Crystal & Space group & System & Method & Remark & Result \\
\hline
tetragonal DyNbO₄ & - & vanadium-for-Nb substitution, at the allowed chemical potentials that minimize its formation energy & r2SCAN with HSE06 band edges & further charges may be stable & formation energy with Fermi level at valence band top (charge 0) 0.30 eV; formation energy with Fermi level at valence band top (charge -1) 4.22 eV; formation energy with Fermi level at valence band top (charge -2) 8.42 eV \\
ordered ZnTe₀.₁₂₅Se₀.₈₇₅ & F-43m & Er-for-Zn substitution (ErZn), Wyckoff position 16e (0.62, 0.62, 0.62), at the chemical potential limit most favorable to the defect & r2SCAN with HSE06 band edges & further charges may be stable & formation energy with Fermi level at valence band top (charge -1) 4.62 eV \\